Q: What does DFT-PBEsol give for the band of the O-H stretch of OH bonded to two Hf (one mode per cell) at the reacting site after the step Hf-O-H* + HfCl4 → Hf-O-HfCl3* + HCl (earlier: HfCl4 binds at O-H and loses Cl as HCl, then H2O replaces the grafted group's Cl with OH, releasing HCl (three times)) on α-cristobalite SiO2(101) slab bearing 4.9 single silanols (≡Si-OH) per square nanometer of surface (1.6 nm² cell) (remark: not checked against measurements; the product may have lower forms)?
A: The IR band intensity per simulation cell (electric field along the surface normal) is 0.5 km/mol.

Task: estimate the r2SCAN+rVV10 result for the band of the symmetric Mo-O stretch of O bonded to Mo (one mode per cell) at the reacting site after the step Si-H* + MoO2Cl2 → Si-MoO2Cl* + HCl on fully H-covered Si(110) surface (one terminal H per first-layer Si) (1.3 nm² cell) (remark: not checked against measurements; this method's intensities are noisy on Si and Ge, and weak ones by twofold or more; the product may have lower forms).
Answer: IR band intensity per simulation cell (electric field along the surface normal) 14 km/mol